Calculated properties

Task: estimate the r²SCAN result for tetragonal Hf5Se4 (space group I4/m).
Answer: electronic density of states near the Fermi level (within about 0.2 eV) 0.423 states/eV per atom

Q: What does DFT-LDA give for cubic BeZn3Se4 (space group P-43m) (under uniaxial strain of -1.5% in the [001] direction)?
A: The average electron effective mass is 0.12 m_e.